DFT results

Cu2Hg2N [P4/mmm] by LDA (VWN) -> density of states within about 0.2 eV of the Fermi level 0.357 states/eV per atom
PtCu2NiSi4 [Pm], on the lattice of PtPd2NiSi4 by GGA-PBEsol -> density of states within about 0.2 eV of the Fermi level 0.343 states/eV per atom
KSnS₂ [R3̄m, #166], under uniaxial strain of +3% in the [0001] direction by r²SCAN -> density of states within about 0.2 eV of the Fermi level 0.697 states/eV per atom, mean Fermi velocity 2.529 10⁵ m/s
RuNiGe₄ [R3̄m, #166], +2% equibiaxial strain in (112̄0) by r²SCAN -> density of states within about 0.2 eV of the Fermi level 0.446 states/eV per atom
Ti2Fe4SnC [P4/mmm] by RPBE (remark: doubtful) -> density of states within about 0.2 eV of the Fermi level 0.270 states/eV per atom
WCrO₆ [P4/mmm, #123], cell parameters taken from WMoO₆ by GGA-PBEsol (remark: doubtful) -> density of states within about 0.2 eV of the Fermi level 0.483 states/eV per atom
W₅Co₃Pt₂ [P4/mmm, #123], strained +4.5% in shear between [001] and [100] by rSCAN -> density of states within about 0.2 eV of the Fermi level 0.611 states/eV per atom
fcc Cu, at 5 gigapascals by LDA -> density of states within about 0.2 eV of the Fermi level 0.280 states/eV per atom, mean Fermi velocity 11.41 10⁵ m/s